First-principles data

formula	system	functional	bilayer E_bind per unit area [J/m^2]
WSTe	two-dimensional (2D) nanosheet, parallel-stacked bilayer, S on top of Te	LDA	0.094